| compound | space group | method | remark | result |
|---|---|---|---|---|
| Ga4TeSe3 | P6_3mc | r2SCAN+rVV10 | - | E_f -0.6 eV/atom |
| Ba2MgReN4 | P21/m | r2SCAN meta-GGA | without LO-TO splitting | maximum zone-center phonon frequency (no LO-TO splitting) 916 cm-1 |